LDA run on InGaP2 (space group P3m1) finished: volume = 22.2 Å³/atom
HSE06 run on LuSc3B8 (space group P6/mmm, No. 191) finished: density of states within about 0.4 eV of the Fermi level = 0.223 states/eV per atom, shear modulus (Hill average) = 205.8 GPa, Young's modulus (Hill average) = 457.1 GPa, elastic constant C11 = 512.0 GPa, elastic constant C12 = 50.22 GPa, elastic constant C13 = 59.97 GPa
LDA run on Cu3Au-type CrPt3 finished: lowest optical phonon at the zone centre (negative if imaginary) = 126.6 cm⁻¹
r²SCAN run on CoPdAgIn (space group Pmmm, No. 47) (remark: without LO-TO splitting) finished: highest zone-center phonon = 196 cm-1